Calculated properties

InGaZnO₄ (amorphous, low density, 5.53 g/cm³), 24 Zn atoms, quenched structure 6, no defects / DFT (r2SCAN) (remark: not checked against measurements; a learned potential made the glass) / mean initial-state 1s binding energy of the 20 Zn atoms bound to 4 O minus that of all Zn atoms: 0.05 eV / mean initial-state 1s binding energy of the 4 Zn atoms bound to 5 O minus that of all Zn atoms: -0.26 eV